r2SCAN run on Ga6AlSb7 (P1), neutral Ga vacancy (site 3 of 6), 28-atom cell, from the pure elements finished: formation enthalpy = 2.5 eV
PBEsol run on BiSeO₃Cl (No. 19), neutral O self-interstitial (Oᵢ), 24-atom cell, from the pure elements finished: formation enthalpy = 0.5 eV
r2SCAN run on Ba₂PdAg₃Sb₄ (No. 115), neutral interstitial H (Hᵢ), 30-atom cell, from the pure elements finished: formation enthalpy = 0.3 eV
PET-OMAD-S (machine-learned potential) run on ordered NbW₀.₅Mo₀.₅ (No. 216), neutral Nb vacancy (VNb) (next to 4 Nb and 4 W), 32-atom cell, from the pure elements finished: formation enthalpy = 3.1 eV
OFR2 run on WMo₂Se₂Te₄ (No. 187), neutral Mo vacancy (VMo), 36-atom cell, from the pure elements (remark: doubtful: it includes the strain energy of another functional's geometry) finished: formation enthalpy = 3.1 eV
PBEsol run on Sc4SiAsS2 (P2/m), neutral As-on-S antisite (site 2 of 2), 32-atom cell, from the pure elements finished: formation enthalpy = 1.3 eV
MS-PBEl run on ordered Hg₀.₃₇₅Zn₀.₆₂₅S₀.₅Te₀.₅ (No. 6), neutral Hg self-interstitial (Hgᵢ), 32-atom cell, from the pure elements (remark: doubtful: it includes the strain energy of another functional's geometry) finished: formation enthalpy = 2.1 eV
HSE06 run on Sc₃Co₂Ga (No. 123), neutral Sc vacancy (VSc) (13-fold site), 24-atom cell, from the pure elements (remark: doubtful: it includes the strain energy of another functional's geometry) finished: formation enthalpy = 3.0 eV
PET-OMAD-S (machine-learned potential) run on Ge₃Si₂C (No. 156), neutral Ge vacancy (VGe) (next to 3 Ge and 1 Si), 24-atom cell, from the pure elements finished: formation enthalpy = 0.9 eV
HSE06 run on HfZrCS (No. 164), neutral Hf vacancy (VHf), 32-atom cell, from the pure elements (remark: doubtful: it includes the strain energy of another functional's geometry) finished: formation enthalpy = 4.4 eV
rMS-RPBEl run on In5AlAs6 (P-1), neutral In vacancy (site 1 of 3), 36-atom cell, from the pure elements (remark: doubtful: it includes the strain energy of another functional's geometry) finished: formation enthalpy = 0.7 eV
HSE06 run on HfIrGe (No. 186), neutral Hf vacancy (VHf), 36-atom cell, from the pure elements (remark: doubtful: it includes the strain energy of another functional's geometry) finished: formation enthalpy = 3.8 eV
HSE06 run on AcZn₂VN₄ (No. 121), neutral vanadium-on-Ac antisite defect, 32-atom cell, from the pure elements (remark: doubtful: it includes the strain energy of another functional's geometry) finished: formation enthalpy = 2.3 eV
N12 run on YZnSbO (No. 129), neutral Y vacancy (VY), 32-atom cell, from the pure elements (remark: doubtful: it includes the strain energy of another functional's geometry) finished: formation enthalpy = 3.7 eV
r2SCAN run on ZnMnAsO (P4/nmm), neutral As vacancy, 32-atom cell, from the pure elements (remark: doubtful) finished: formation enthalpy = 0.9 eV
PBEsol run on V₁₂AuGa₃ (No. 47), neutral Ga vacancy (Vac_Ga) (site 2 of 2), 32-atom cell, from the pure elements finished: formation enthalpy = 3.9 eV
PBEsol run on Hf3W3C4Si2 (P3m1), neutral W-on-Hf antisite (site 2 of 3), 48-atom cell, from the pure elements (remark: doubtful: the cells may differ in a second way, such as a distortion that only some of them made, so their differences needn't come from the stated change) finished: formation enthalpy = 1.5 eV
PBEsol run on Y5Rh2Pt (Fmmm), neutral Y interstitial, 32-atom cell, from the pure elements (remark: doubtful: a reported test of magnetic order or of stability may not show what is said of it) finished: formation enthalpy = 2.5 eV
HSE06 run on Pt₇Cu₄ (No. 2), neutral Pt vacancy (VPt) (site 2 of 4), 33-atom cell, Cu-rich (remark: doubtful: it includes the strain energy of another functional's geometry) finished: formation enthalpy = 1.1 eV
PBEsol run on Ga2BN3 (Imm2), neutral Ga-on-N antisite (next to 1 B), 30-atom cell, from the pure elements finished: formation enthalpy = 7.0 eV
PBEsol run on ordered In₀.₅Al₀.₅As₀.₃₇₅Sb₀.₆₂₅ (No. 8), neutral Al vacancy (VAl) (next to 2 As and 2 Sb), 32-atom cell, from the pure elements finished: formation enthalpy = 2.6 eV
HSE06 run on Zr5CN4 (Immm), neutral Zr vacancy (site 3 of 3), 30-atom cell, from the pure elements (remark: doubtful: it includes the strain energy of another functional's geometry) finished: formation enthalpy = 4.5 eV
r²SCAN+D3(BJ)-ATM run on CaSc2In9 (P4/mmm), neutral In vacancy (site 2 of 4), 24-atom cell, from the pure elements (remark: doubtful) finished: formation enthalpy = 0.9 eV
rVV10 run on Ca₂Ni₄InSi₃ (No. 115), neutral Si-on-Ni antisite defect (SiNi) (site 3 of 3), 30-atom cell, from the pure elements (remark: doubtful: it includes the strain energy of another functional's geometry) finished: formation enthalpy = 0.9 eV